We ran SevenNet-0 (machine-learned potential) on GeMg₃O₄ in R3̄m, no. 166 and found that its wavenumber of the lowest-lying optical phonon at the Brillouin zone centre (negative if imaginary) is -140.5 cm^-1.

When Al₄N₃P in Cm, no. 8 is calculated with DFT-PBEsol, the average volume per atom is 12.6 Å^3/atom.